First-principles data

- CoNi2Pt (No. 139): DFT (r2SCAN) principal component of the electric field gradient at the platinum site -1.60 ×10²¹ V/m², quadrupole asymmetry parameter for platinum 0.00
- imiterite (Ag2HgS2): DFT (r2SCAN) principal component of the electric field gradient at the mercury site -58.9 ×10²¹ V/m², quadrupole asymmetry parameter for mercury 0.05, unsigned quadrupole coupling constant (QCC) of Hg 551 MHz, max. NQR freq. (Hg) 276 MHz
- AuSn2As (No. 166): DFT (r2SCAN) principal component of the electric field gradient at the gold site -8.20 ×10²¹ V/m², quadrupole asymmetry parameter for gold 0.00, unsigned quadrupole coupling constant (QCC) of Au 108 MHz, max. NQR freq. (Au) 54.2 MHz
- Cs3AuHF (P21/m): r²SCAN+rVV10 principal component of the electric field gradient at the gold site 1.23 ×10²¹ V/m², quadrupole asymmetry parameter for gold 0.23, unsigned quadrupole coupling constant (QCC) of Au 16.3 MHz, max. NQR freq. (Au) 8.23 MHz
- Ba3Au2Sn7 (No. 65): DFT (r2SCAN) principal component of the electric field gradient at the gold site 3.05 ×10²¹ V/m², quadrupole asymmetry parameter for gold 0.30, unsigned quadrupole coupling constant (QCC) of Au 40.4 MHz, max. NQR freq. (Au) 20.5 MHz
- Zr3Co2IrGa3 (No. 189): DFT (r2SCAN) principal component of the electric field gradient at the iridium site 31.0 ×10²¹ V/m², quadrupole asymmetry parameter for iridium 0.00, unsigned quadrupole coupling constant (QCC) of Ir 612 MHz, max. NQR freq. (Ir) 306 MHz
- Ca3AuIn2 (No. 123): DFT (r2SCAN) principal component of the electric field gradient at the gold site -2.81 ×10²¹ V/m², quadrupole asymmetry parameter for gold 0.00, unsigned quadrupole coupling constant (QCC) of Au 37.2 MHz, max. NQR freq. (Au) 18.6 MHz
- ScAgAu2Al2 (No. 164): DFT (r2SCAN) principal component of the electric field gradient at the gold site 18.0 ×10²¹ V/m², quadrupole asymmetry parameter for gold 0.00, unsigned quadrupole coupling constant (QCC) of Au 238 MHz, max. NQR freq. (Au) 119 MHz